With PBE, we obtain for the (100) surface of Pb5S4Se in C2/m (18.5 Å film) a calculated direct band gap of 0.690 eV.

Calculations on the rock-salt HfN(001) surface (18.2-Å-thick slab) with RPBE (remark: doubtful: it includes the strain energy of another functional's geometry) yield a surface formation energy of 1.33 J/m^2.

With MACE-MPA-0 (machine-learned potential), we obtain for the (001) surface of β-GaAlO3 in C2/m (16.8 Å film) a surface formation energy of 1.87 J/m^2.

Calculations on a neutral vacant Ir site in tetragonal LaIrSi3 in I4mm (25-atom supercell, referenced to the pure elements) with r2SCAN+SOC (remark: doubtful: it includes the strain energy of another functional's geometry) yield an energy of formation of 3.99 eV.